| Compound | Space group | Case | Theory | Result |
|---|---|---|---|---|
| Cr7V | I4/mmm | at 6 GPa | DFT (PBEsol) | elastic constant C33 557.0 GPa; elastic constant C44 103.0 GPa; Poisson's ratio (Hill average) 0.305; longitudinal speed of sound in a polycrystal 7.816 km/s; transverse speed of sound in a polycrystal 4.138 km/s; elastic Debye temperature 617.4 K |
| ZrTiC2 | P-3m1 | - | r2SCAN meta-GGA | elastic constant C33 464.6 GPa; elastic constant C44 174.8 GPa; Poisson's ratio (Hill average) 0.211; longitudinal speed of sound in a polycrystal 8.983 km/s; transverse speed of sound in a polycrystal 5.434 km/s; elastic Debye temperature 789.5 K |
| PbSrPBr | R3m | on the lattice of BaSrPBr | DFT (PBEsol) | elastic constant C33 14.14 GPa; elastic constant C44 8.58 GPa; Poisson's ratio (Hill average) 0.193; longitudinal speed of sound in a polycrystal 2.354 km/s; transverse speed of sound in a polycrystal 1.453 km/s; elastic Debye temperature 148.1 K |
| InAgSTe | R3m | - | DFT (PBEsol) | elastic constant C33 74.30 GPa; elastic constant C44 10.40 GPa; Poisson's ratio (Hill average) 0.418; longitudinal speed of sound in a polycrystal 3.371 km/s; transverse speed of sound in a polycrystal 1.262 km/s; elastic Debye temperature 139.4 K |
| AuRbCs4O2Te | P4/mmm | - | r2SCAN meta-GGA | elastic constant C33 44.84 GPa; elastic constant C44 6.52 GPa; Poisson's ratio (Hill average) 0.313; longitudinal speed of sound in a polycrystal 2.593 km/s; transverse speed of sound in a polycrystal 1.353 km/s; elastic Debye temperature 133.8 K |
| CoV2 | I4/mcm | - | HSE06 hybrid DFT | elastic constant C33 417.9 GPa; elastic constant C44 75.47 GPa; Poisson's ratio (Hill average) 0.398; longitudinal speed of sound in a polycrystal 6.459 km/s; transverse speed of sound in a polycrystal 2.660 km/s; elastic Debye temperature 389.6 K |
| AuRu2Y3 | P4/mmm | - | DFT (PBEsol) | elastic constant C33 158.7 GPa; elastic constant C44 40.62 GPa; Poisson's ratio (Hill average) 0.327; longitudinal speed of sound in a polycrystal 4.326 km/s; transverse speed of sound in a polycrystal 2.193 km/s; elastic Debye temperature 269.5 K |
| AgTiGe2 | P4/nmm | on the lattice of HfAgGe2 | DFT (PBEsol) | elastic constant C33 124.6 GPa; elastic constant C44 49.59 GPa; Poisson's ratio (Hill average) 0.268; longitudinal speed of sound in a polycrystal 4.535 km/s; transverse speed of sound in a polycrystal 2.554 km/s; elastic Debye temperature 327.1 K |
| Hf3Sc3CoSb2 | P-62m | - | SG4 | elastic constant C33 121.2 GPa; elastic constant C44 71.00 GPa; Poisson's ratio (Hill average) 0.283; longitudinal speed of sound in a polycrystal 4.406 km/s; transverse speed of sound in a polycrystal 2.424 km/s; elastic Debye temperature 293.4 K |
| InLiGeS4 | I-4 | - | PBEsol+D3 | elastic constant C33 46.13 GPa; elastic constant C44 25.28 GPa; Poisson's ratio (Hill average) 0.311; longitudinal speed of sound in a polycrystal 3.824 km/s; transverse speed of sound in a polycrystal 2.004 km/s; elastic Debye temperature 236.8 K |
| CsLi2Br3 | P-4m2 | - | HSE06 hybrid DFT | elastic constant C33 23.75 GPa; elastic constant C44 11.01 GPa; Poisson's ratio (Hill average) 0.289; longitudinal speed of sound in a polycrystal 2.866 km/s; transverse speed of sound in a polycrystal 1.562 km/s; elastic Debye temperature 166.3 K |
| ordered Cs0.5Rb0.5CdBi | P4mm | - | r2SCAN meta-GGA | elastic constant C33 22.43 GPa; elastic constant C44 4.90 GPa; Poisson's ratio (Hill average) 0.292; longitudinal speed of sound in a polycrystal 2.136 km/s; transverse speed of sound in a polycrystal 1.157 km/s; elastic Debye temperature 114.2 K |
| ZnAs2Te | R3m | - | r²SCAN+D3(BJ) | elastic constant C33 85.30 GPa; elastic constant C44 26.76 GPa; Poisson's ratio (Hill average) 0.274 |
| potassium hexafluorobromate (KBrF6) | R-3m | - | AM05 | elastic constant C33 34.32 GPa; elastic constant C44 4.51 GPa; Poisson's ratio (Hill average) 0.349; longitudinal speed of sound in a polycrystal 2.899 km/s; transverse speed of sound in a polycrystal 1.397 km/s; elastic Debye temperature 185.1 K |
| InNb3 | P4/mmm | - | HISS | elastic constant C33 221.5 GPa; elastic constant C44 69.59 GPa; Poisson's ratio (Hill average) 0.311; longitudinal speed of sound in a polycrystal 5.413 km/s; transverse speed of sound in a polycrystal 2.835 km/s; elastic Debye temperature 356.3 K |
| Hg2SnSTe2 | P3m1 | - | r2SCAN meta-GGA | elastic constant C33 46.06 GPa; elastic constant C44 14.11 GPa; Poisson's ratio (Hill average) 0.344; longitudinal speed of sound in a polycrystal 2.706 km/s; transverse speed of sound in a polycrystal 1.318 km/s; elastic Debye temperature 137.8 K |
| IrAg2Br6 | R-3 | - | r²SCAN+D3(BJ) | elastic constant C33 24.25 GPa; elastic constant C44 6.28 GPa; Poisson's ratio (Hill average) 0.339 |
| TlGaF6 | R-3 | - | DFT (PBEsol) | elastic constant C33 74.84 GPa; elastic constant C44 41.30 GPa; Poisson's ratio (Hill average) 0.191; longitudinal speed of sound in a polycrystal 3.192 km/s; transverse speed of sound in a polycrystal 1.973 km/s; elastic Debye temperature 271.6 K |
| Sc4AsSe3 | I4/mmm | - | r2SCAN meta-GGA | elastic constant C33 181.9 GPa; elastic constant C44 36.16 GPa; Poisson's ratio (Hill average) 0.255; longitudinal speed of sound in a polycrystal 5.579 km/s; transverse speed of sound in a polycrystal 3.200 km/s; elastic Debye temperature 387.1 K |
| LiMgP | P4/nmm | - | r2SCAN meta-GGA | elastic constant C33 120.7 GPa; elastic constant C44 61.62 GPa; Poisson's ratio (Hill average) 0.179; longitudinal speed of sound in a polycrystal 7.683 km/s; transverse speed of sound in a polycrystal 4.803 km/s; elastic Debye temperature 626.6 K |
| Sn2TeSe6 | P-31m | on the lattice of Sn2TeS6 | r²SCAN+D3(BJ) | elastic constant C33 73.54 GPa; elastic constant C44 19.78 GPa; Poisson's ratio (Hill average) 0.316 |
| ScYSb | P4/nmm | - | WC | elastic constant C33 162.0 GPa; elastic constant C44 39.34 GPa; Poisson's ratio (Hill average) 0.258; longitudinal speed of sound in a polycrystal 4.913 km/s; transverse speed of sound in a polycrystal 2.806 km/s; elastic Debye temperature 318.0 K |
| Zn2Ir2VTiMg2 | P-4m2 | - | r2SCAN meta-GGA | elastic constant C33 194.0 GPa; elastic constant C44 73.83 GPa; Poisson's ratio (Hill average) 0.355; longitudinal speed of sound in a polycrystal 4.866 km/s; transverse speed of sound in a polycrystal 2.309 km/s; elastic Debye temperature 315.9 K |
| ordered AlAs0.25Sb0.75 | I-42m | - | DFT (PBEsol) | elastic constant C33 86.44 GPa; elastic constant C44 39.92 GPa; Poisson's ratio (Hill average) 0.273; Vickers hardness (empirical estimate) 4.702 GPa; longitudinal speed of sound in a polycrystal 4.902 km/s; transverse speed of sound in a polycrystal 2.741 km/s |
| boron tribromide (BBr3) | P6_3/m | at 8 GPa | r²SCAN+D3(BJ) | elastic constant C33 77.31 GPa; elastic constant C44 15.52 GPa; Poisson's ratio (Hill average) 0.291 |
| ZrLa2O2 | I4/mmm | - | DFT (PBEsol) | elastic constant C33 55.35 GPa; elastic constant C44 15.93 GPa; Poisson's ratio (Hill average) 0.278; longitudinal speed of sound in a polycrystal 3.641 km/s; transverse speed of sound in a polycrystal 2.020 km/s; elastic Debye temperature 231.7 K |
| Co4Sc5Si | P4/mmm | - | DFT (PBEsol) | elastic constant C33 161.7 GPa; elastic constant C44 59.99 GPa; largest spin moment on one atom 0.590 μB; Poisson's ratio (Hill average) 0.308; longitudinal speed of sound in a polycrystal 5.849 km/s; transverse speed of sound in a polycrystal 3.083 km/s |
| BaHSI | P6_3mc | - | r2SCAN meta-GGA | elastic constant C33 26.63 GPa; elastic constant C44 8.36 GPa; Poisson's ratio (Hill average) 0.337; longitudinal speed of sound in a polycrystal 2.772 km/s; transverse speed of sound in a polycrystal 1.375 km/s; elastic Debye temperature 141.8 K |
| Mo3Zr3Ge2Si | P-62m | - | DFT (PBEsol) | elastic constant C33 246.8 GPa; elastic constant C44 107.8 GPa; Poisson's ratio (Hill average) 0.302; longitudinal speed of sound in a polycrystal 6.019 km/s; transverse speed of sound in a polycrystal 3.207 km/s; elastic Debye temperature 416.6 K |
| Cu3S2Se | R3m | - | DFT (PBEsol) | elastic constant C33 150.8 GPa; elastic constant C44 16.95 GPa; Poisson's ratio (Hill average) 0.416; longitudinal speed of sound in a polycrystal 4.623 km/s; transverse speed of sound in a polycrystal 1.756 km/s; elastic Debye temperature 227.6 K |
| TlKBr2 | R-3m | on the lattice of KTlI2 | r2SCAN meta-GGA | elastic constant C33 12.82 GPa; elastic constant C44 4.78 GPa; Poisson's ratio (Hill average) 0.175; longitudinal speed of sound in a polycrystal 1.808 km/s; transverse speed of sound in a polycrystal 1.135 km/s; elastic Debye temperature 105.0 K |
| AlCdRh4Sc2 | P4/mmm | - | r2SCAN meta-GGA | elastic constant C33 255.7 GPa; elastic constant C44 82.83 GPa; Poisson's ratio (Hill average) 0.301; longitudinal speed of sound in a polycrystal 5.592 km/s; transverse speed of sound in a polycrystal 2.985 km/s; elastic Debye temperature 397.9 K |